DFT results

formula, symmetry, system, lab value, theory, result
LuIrSi₃, I4mm, -, -, LDA (VWN), average DOS within approximately ±0.2 eV of the Fermi level 0.265 states/eV per atom
MnSe2, P63/mmc, on the lattice of VSe2, "unstrained MnSe2 (pyrite, Pa-3): ordered moment 5 μB (for Mn)", optB88-vdW, average DOS within approximately ±0.2 eV of the Fermi level 0.826 states/eV per atom; DOS spin polarization near EF -44.07 %; maximum local spin moment 2.300 μ_B
Ni₅Ag₃, Cmmm, -, -, DFT (r2SCAN), average DOS within approximately ±0.2 eV of the Fermi level 0.950 states/eV per atom; DOS spin polarization near EF -69.28 %; maximum local spin moment 0.739 μ_B
1T-PdSe₂, -, at 4 GPa, -, optPBE-vdW, average DOS within approximately ±0.2 eV of the Fermi level 0.428 states/eV per atom; Fermi velocity averaged over the Fermi surface 5.689 10⁵ m/s
Sc2HfInC, P4/mmm, +1% uniaxial strain along [110], -, r2SCAN+rVV10, average DOS within approximately ±0.2 eV of the Fermi level 0.393 states/eV per atom
W₃Rh₂Pt, P4/mmm, -, -, r2SCAN+SOC, average DOS within approximately ±0.2 eV of the Fermi level 0.470 states/eV per atom
2H-TaSe2, P63/mmc, +1.12% shear strain between [1-100] and [0001], -, rev-vdW-DF2, average DOS within approximately ±0.2 eV of the Fermi level 0.832 states/eV per atom; E(ε) − E(0) 0.066 meV atom⁻¹; shear stress τ 0.086 GPa
BaGa₂, Fd3̄m, -, -, MS-PBEl, average DOS within approximately ±0.2 eV of the Fermi level 0.560 states/eV per atom